Computed values

hexagonal cadmium(II) selenide (space group P6_3mc), Zn on Cd's site at the I2 stacking fault on (0001), charge state 0, relative to its bulk site by PBEsol on rescaled r2SCAN geometries (VASP) (remark: not checked against measurements) → site energy at 0.4 Å from the fault center toward the cation face (cubic stacking) -0.005 eV, site energy at 3.1 Å from the fault center toward the anion face (cubic stacking) -0.008 eV
SiC (space group P63mc), O on C's site at the quadruple Shockley stacking fault (4,4) on (0001), 4H polytype, Zhdanov numbers counted towards the Si face, charge 0, relative to its cubic site in the bulk by PBEsol on rescaled r2SCAN geometries (VASP) (remark: not checked against measurements; a lower structure may be missing) → site energy at 0.9 Å from the fault center toward the cation face (hexagonal stacking) -0.029 eV, site energy at 1.6 Å from the fault center toward the anion face (cubic stacking) -0.342 eV, site energy at 3.5 Å from the fault center toward the cation face (cubic stacking) -0.459 eV
cubic indium monoarsenide (space group F-43m), Fe on In's site at the intrinsic stacking fault on (111), charge state 0, relative to its bulk site by PBEsol on rescaled r2SCAN geometries (VASP) (remark: not checked against measurements) → site energy at 0.4 Å from the fault center toward the cation face (hexagonal stacking) -0.012 eV, site energy at 3.1 Å from the fault center toward the anion face (hexagonal stacking) -0.016 eV
hexagonal elemental ruthenium (space group P6_3/mmc), solute W on the (0001) surface, one W atom for each 8.1 Å of step, square-microfaceted close-packed A step, on a non-reconstructed (01-19) vicinal face whose terraces average 10.5 Å across and are bounded alternately by A and B steps, measured from W embedded mid-terrace in place of an outermost-layer Ru atom by GGA-PBEsol (remark: not checked against measurements) → relative energy of the solute on a step-edge Ru lattice site 0.24 eV, E_site (solute replacing top-layer Ru at the step foot) -0.24 eV, E_site (solute adatom attached to the step, μ_Ru = E_bulk per atom) 0.54 eV, E_site (solute adatom on the terrace, μ_Ru = E_bulk per atom) 1.96 eV
GaSb (space group F-43m), O on Sb's site at the antiphase boundary on (110), charge +1, relative to its site in the bulk by r2SCAN (VASP) (remark: not checked against measurements; the charge may not stay on the guest; may be too low, as whole planes slid) → segregation energy at a site with 3 gallium and 1 antimony neighbours, 1.2 Å from the fault centre 0.060 eV, relative energy of the site adjacent to 4 gallium atoms at a distance of 3.2 Å from the middle of the fault -0.065 eV, relative energy of the site adjacent to 4 gallium atoms at a distance of 5.4 Å from the middle of the fault -0.002 eV
cubic wolfram (space group Im-3m), solute Si on the (110) surface, referenced to substitutional Si on a mid-terrace W site in the topmost layer, unreconstructed stepped (5 4 -1) with 11.6 Å terraces and step edges parallel to [1-11], one Si every 8.2 Å along the step direction by RPBE on rescaled PBEsol geometries (remark: not checked against measurements) → relative energy of the solute on a step-edge W lattice site -0.39 eV, E_site (solute replacing top-layer W at the step foot) 1.04 eV, E_site (solute adatom attached to the step, μ_W = E_bulk per atom) -0.32 eV, E_site (solute adatom on the terrace, μ_W = E_bulk per atom) 0.22 eV
cubic metallic silver (space group Fm-3m), Pb on Ag's site at the coherent twin boundary on (111), with respect to the same site in the bulk by PBEsol on rescaled r2SCAN geometries (VASP) (remark: not checked against measurements) → site energy at 0.0 Å from the fault center (hexagonal stacking) -0.034 eV, E_seg (cubic stacking, 2.4 Å from the fault midplane) -0.020 eV
Cu (space group Fm-3m), solute Au on the (111) surface, unreconstructed, with the B step (close-packed, with a triangular microfacet), on the vicinal (332) surface with terraces 11.7 Å wide, one Au per 7.6 Å of step, relative to Au in place of a top-layer Cu atom in the terrace's middle by RPBE on rescaled PBEsol geometries (remark: not checked against measurements) → relative energy of the solute on a step-edge Cu lattice site -0.07 eV, E_site (solute replacing top-layer Cu at the step foot) 0.23 eV, E_site (solute adatom attached to the step, μ_Cu = E_bulk per atom) 0.14 eV, E_site (solute adatom on the terrace, μ_Cu = E_bulk per atom) 0.54 eV